{"compound": "orthorhombic RhAs", "space_group": "#62", "system": "+1.6% [001] uniaxial strain, lateral dimensions fixed", "method": "r²SCAN", "mean nearest-neighbor separation [Å]": 2.428, "distance from arsenic to the closest atom in its first coordination shell [Å]": 2.428, "largest As–ligand distance in the first coordination shell [Å]": 2.672}